Simulation summary

At the HSE06 on r2SCAN+rVV10 geometries level, a Pca2_1 HfO2 (100) slab in vacuum (6 cation layers) (polarization along c, NH substituted for O on both surfaces, 2 per surface per 25 Å² cell) (remark: not checked against measurements; the bare film is only metastable) shows an energy change from the bare film (per O replaced by NH, taking up NH3 and giving off H2O, negative if favorable) of 1.005 eV.

According to LAK on r2SCAN geometries, an O atom (bonded to 4 In; 3.38 Å from the defect) at an O vacancy (charge +2; the missing O was bonded to 3 In; nearest metals In at 2.2 Å, In at 2.4 Å, In at 2.6 Å, In at 3.0 Å and In at 3.4 Å) in am-In2O3 (remark: such values missed their lab check; a learned potential made the glass) has a quadrupole coupling C_Q of ¹⁷O of 1.74 MHz.

At the DFT-r2SCAN level, Si on Ga's site next to a vacancy of Ga in wurtzite GaN [P63mc] (charge -1, C1 symmetry) (remark: the defect has a further local mode, which wasn't calculated) shows a bond length Si-N (the shortest at the defect) of 1.692 Å and a net spin moment of 1 μB.

According to r2SCAN + harmonic transition-state theory, O vacancy near the amorphous HfO2/amorphous SiO2 interface (model 2) (5.3 Å into the amorphous SiO2 from interface 1, total charge 0, reaction: Si-Si + H2O → Si-OH + H-Si) (remark: one path at one site in one model; only H's modes are counted; no tunnelling; not checked against measurements) has a kinetic isotope effect on the forward rate, hydrogen over deuterium (at 125 °C) of 3.3, a kinetic isotope effect on the forward rate, hydrogen over deuterium (at 400 °C) of 2.3, a kinetic isotope effect on the reverse rate, hydrogen over deuterium (at 125 °C) of 1.7 and a kinetic isotope effect on the reverse rate, hydrogen over deuterium (at 400 °C) of 1.5.